{"formula": "Si: silicon with 3 N and 1 Si added, in charge state +1, structure 75ab04", "xc": "PBEsol", "energy from the start [eV]": -0.99}